Simulation summary

formula; space group; functional; result
Ti3Zn; Pmmn; DFT-r2SCAN; "mean Bader basin volume (Ti) 14.7 Å³; mean Bader basin volume (Zn) 20.8 Å³"
Mg4Ag5Ga2; C2/m; DFT-r2SCAN; "mean Bader basin volume (Mg) 6.4 Å³; mean Bader basin volume (Ag) 25.0 Å³; mean Bader basin volume (Ga) 22.6 Å³"
Ni7AsP2; I4/mmm; DFT-r2SCAN; "mean Bader basin volume (Ni) 10.6 Å³; mean Bader basin volume (As) 14.8 Å³; mean Bader basin volume (P) 12.9 Å³"
La5In2Te2; Cmce; r2SCAN+rVV10; "mean Bader basin volume (La) 27.2 Å³; mean Bader basin volume (In) 38.2 Å³; mean Bader basin volume (Te) 43.3 Å³"
LaCu2GeN; Cmcm; DFT-r2SCAN; "mean Bader basin volume (La) 19.4 Å³; mean Bader basin volume (Cu) 13.2 Å³; mean Bader basin volume (Ge) 18.8 Å³; mean Bader basin volume (N) 13.1 Å³"
SrMg2Bi2; C2/m; r2SCAN+rVV10; "mean Bader basin volume (Sr) 23.2 Å³; mean Bader basin volume (Mg) 8.0 Å³; mean Bader basin volume (Bi) 59.0 Å³"
Sc4Ni2PdCu; R-3m; DFT-r2SCAN; "mean Bader basin volume (Sc) 11.0 Å³; mean Bader basin volume (Ni) 21.2 Å³; mean Bader basin volume (Pd) 24.7 Å³; mean Bader basin volume (Cu) 20.8 Å³"
ZrPd6Cu; P4/mmm; DFT-r2SCAN; "mean Bader basin volume (Zr) 12.1 Å³; mean Bader basin volume (Pd) 16.2 Å³; mean Bader basin volume (Cu) 11.8 Å³"
Ca5Ag2Sn5; C2/m; DFT-r2SCAN; "mean Bader basin volume (Ca) 15.6 Å³; mean Bader basin volume (Ag) 26.7 Å³; mean Bader basin volume (Sn) 38.5 Å³"
Fe2C; P-31m; DFT-r2SCAN; "mean Bader basin volume (Fe) 9.8 Å³; mean Bader basin volume (C) 8.8 Å³"
LiCoAlF6; P42nm; r2SCAN+U; "mean Bader basin volume (Li) 2.9 Å³; mean Bader basin volume (Co) 9.1 Å³; mean Bader basin volume (Al) 3.0 Å³; mean Bader basin volume (F) 12.9 Å³"
TaRhB; Cmcm; DFT-r2SCAN; "mean Bader basin volume (Ta) 11.8 Å³; mean Bader basin volume (Rh) 16.2 Å³; mean Bader basin volume (B) 8.6 Å³"
CdAm6Si2S14; P3; DFT-r2SCAN; "mean Bader basin volume (Cd) 15.5 Å³; mean Bader basin volume (Am) 19.9 Å³; mean Bader basin volume (Si) 5.3 Å³; mean Bader basin volume (S) 25.8 Å³"
Na2NiVF7; Imma; r2SCAN+U; "mean Bader basin volume (Na) 9.0 Å³; mean Bader basin volume (Ni) 8.6 Å³; mean Bader basin volume (V) 7.8 Å³; mean Bader basin volume (F) 14.8 Å³"
Pu; P63/mmc; DFT-r2SCAN; mean Bader basin volume (Pu) 25.4 Å³
K2Pt(IO3)6; R-3; DFT-r2SCAN; "mean Bader basin volume (K) 19.5 Å³; mean Bader basin volume (Pt) 12.4 Å³; mean Bader basin volume (I) 16.2 Å³; mean Bader basin volume (O) 14.8 Å³"